First-principles data

Crystal; System; Functional; Remark; Energy change of the surface reaction, each species adsorbed on its own [eV]
the reaction CH4* → CH3* + H* on Ru(0001) precovered with 6.9 CH3 per nm²; 1.02 nm² cell; rev-vdW-DF2; not checked against measurements; 0.22
reaction MoH2(cyclo[CCHCHCHCH])(Cp)* → MoH2(Cp)* + cyclo[CCHCHCHCH]* on Mo(111); -; RPBE//rev-vdW-DF2; this method puts whole depositions too far uphill; -0.60